First-principles data

Zn-doped InAlP2 (P-4m2, 6.25% of Al sites substituted, 6.8×10²⁰ cm⁻³) (periodically doped ordered alloy, neutral impurities, r2SCAN cell parameters from before doping) was studied in r2SCAN (remark: not checked against measurements), where its change from spin-orbit coupling in the Fermi level's depth in the band (undoped host with as many holes in rigid bands) equals 0.025 eV.
rutile GeO2 (P42/mnm) with Cl on 3.12% of the O sites (2.2×10²¹ cm⁻³) (periodic array of neutral dopants, at the undoped r2SCAN lattice) was studied in r2SCAN (remark: not checked against measurements), where its change from spin-orbit coupling in the Fermi level's depth in the band (undoped host with as many electrons in rigid bands) equals 0.000 eV.